Calculated properties

Compound  Symmetry  System  Method  Remark  Result  lab value
CZTSe  I-42m  Li substitutional on Sn (LiSn), 1 out of 4  HSE06  doubtful: the moment doesn't fit the electron count, so bands are partly filled on this k-mesh  theoretical widest gap near the Fermi level 0.350 eV; theoretical gap between filled and empty levels 0.000 eV; net spin moment of the cell 1.25 μB; largest spin moment on one atom 0.075 μB  undoped Cu2ZnSnSe4 (kesterite, I-4): band gap 1.0 eV (approximate value)
Zr2FeIn  -  (110) film, about 9 Å thick (on the ordered crystal's own axes), with Al for the outermost In  PBEsol  -  work function 4.04 eV  -